* α-Al2O3 (0001) (hydroxylated, bridging OH: 15.3 nm⁻²), C atom (in a molecule with no bond to the surface; bonded to 3 H and C; one of 4 alike) of intact adsorbed SiH2(NEt2)2, coverage = 0.73/nm2: PBEsol ΔSCF on r2SCAN+rVV10 geometries (remark: not checked against measurements) core-level C 1s binding-energy shift (relative to C bonded to 3 H and C in gaseous SiH2(NEt2)2) -1.01 eV
* silanol-terminated SiO2 (α-cristobalite, (101) face) with 4.9 single ≡Si–OH sites per nm², C atom (in a molecule with no bond to the surface; bonded to 2 H, O and C; one of 2 alike) of intact adsorbed ethylene glycol, coverage = 0.61/nm2: PBEsol ΔSCF on r2SCAN+rVV10 geometries (remark: not checked against measurements) core-level C 1s binding-energy shift (relative to C bonded to 2 H, O and C in gaseous glycol, a mean over 2 such atoms) 0.09 eV
* hydroxylated monoclinic HfO2(-111), with 2.3 terminal OH and 2.3 bridging OH per nm², C atom (in C10H24N3W; bonded to N and 3 C; C-N 1.44 Å, C-C 1.53 to 1.54 Å) of the adsorbed product of the step O-H* + W(NtBu)2(NMe2)2 → O-W(NtBu)2(NMe2)* + HNMe2, coverage 0.76 per nm²: PBEsol ΔSCF on r2SCAN+rVV10 geometries (remark: not checked against measurements; the product may have lower forms) core-level C 1s binding-energy shift (relative to C bonded to N and 3 C in gaseous W(NtBu)2(NMe2)2) 0.16 eV
* bare Ru(0001), C atom (bonded to 3 H and Hf, and to 3 Ru of the surface) of intact adsorbed HfCp2Me2, coverage 0.99 per nm²: RPBE ΔSCF on r2SCAN+rVV10 geometries (remark: not checked against measurements; partly dissociated, with a bond stretched by over 18%) core-level C 1s binding-energy shift (relative to C bonded to 3 H and Hf in gaseous HfCp2Me2, after adding the adsorbate-free surface's work function) 1.36 eV